First-principles data

When fluorine in an interstitial position in rutile tin(IV) oxide is calculated with DD-RSH-CAM (remark: the guest may have taken a host atom's site; this charge state isn't settled), the closest fluorine–tin distance, charge state +2 is 2.12 Å.